Crystal & Symmetry & Theory & Remark & Energy of mixing from MgZn5O6 and MgCd5O6 in the Cm structure [meV/atom] \\
\hline
Cd2 Mg1 O6 Zn3 & Cm, No. 8 & DFT (r2SCAN) & doubtful: it includes the strain energy of another functional's geometry & 10.06 \\